{"compound": "LiH2SeI", "space_group": "#51", "system": "neutral H vacancy, 40-atom cell", "method": "TM", "net spin magnetization integrated over the cell [Bohr magnetons]": 1, "largest on-site spin moment [Bohr magnetons]": 0.355}
{"compound": "Al7P2As3Sb2", "space_group": "#160", "system": "neutral Al vacancy (site 4 of 7), 56-atom cell", "method": "DFT (PBEsol)", "remark": "doubtful: the moment doesn't fit the electron count, so bands are partly filled on this k-mesh", "net spin magnetization integrated over the cell [Bohr magnetons]": 0.691, "largest on-site spin moment [Bohr magnetons]": 0.142}
{"compound": "potassium metaniobate (KNbO3)", "space_group": "#6", "system": "Zr at the K position, 1 in 6", "method": "r2SCAN-L", "remark": "doubtful: the moment doesn't fit the electron count, so bands are partly filled on this k-mesh", "net spin magnetization integrated over the cell [Bohr magnetons]": 0.667, "largest on-site spin moment [Bohr magnetons]": 0.117}
{"compound": "Ca3InN3", "space_group": "#176", "system": "neutral In vacancy, 28-atom cell", "method": "r2SCAN+D4", "net spin magnetization integrated over the cell [Bohr magnetons]": 3, "largest on-site spin moment [Bohr magnetons]": 0.782}